DFT results

rhombohedral Li1 Se8 W6 (space group R$\bar{3}$, no. 148); PBEsol; formation energy per atom -0.4 eV atom⁻¹
In2GaSb2As (space group Imm2); PBEsol; cell volume per atom 30 Å³/atom